Q: What does r2SCAN meta-GGA give for YSc2ZrSb2 (I4mm)?
A: The density of states within about 0.4 eV of the Fermi energy is 0.937 states/eV per atom.

Task: estimate the DFT (PBEsol) result for Hf$_{2}$ZrO (C2).
Answer: density of states within about 0.4 eV of the Fermi energy 0.602 states/eV per atom and enthalpy of mixing ΔH$_{mix}$ from the P6322 end members Zr$_{3}$O and Hf$_{3}$O 1.382 meV/atom

Q: What does BEEF-vdW give for BaPdZnSb$_{2}$ (Cmme)?
A: The density of states within about 0.4 eV of the Fermi energy is 0.302 states/eV per atom.

Q: What does HSE06 hybrid DFT give for Ag substituting for Ni in PtNi2Cu5 (Pbam) (1 in 8)?
A: The density of states within about 0.4 eV of the Fermi energy is 0.361 states/eV per atom.

Q: What does DFT (PBEsol) give for the neutral palladium vacancy (5-fold site) in BaPd$_{2}$GeAs (I4/mmm) (30-atom supercell)?
A: The density of states within about 0.4 eV of the Fermi energy is 0.471 states/eV per atom.

Task: estimate the AM05 result for nickel replacing rhodium in ScRhCuAl (F$\bar{4}$3m) (sublattice concentration 1/8).
Answer: density of states within about 0.4 eV of the Fermi energy 0.553 states/eV per atom

Q: What does BLYP give for vanadium replacing chromium in cubic Laves phase TiCr$_{2}$ (sublattice concentration 1/16)?
A: The density of states within about 0.4 eV of the Fermi energy is 0.777 states/eV per atom.

Task: estimate the HSE12 result for GeSi$_{6}$C (Amm2).
Answer: density of states within about 0.4 eV of the Fermi energy 0.029 states/eV per atom